Simulation summary

TiRhIr6 [Fm-3m] by r²SCAN => colour parameter L* 88, a* coordinate in CIELAB color space -3, colour coordinate b* 4, CIE 1976 a,b chroma 5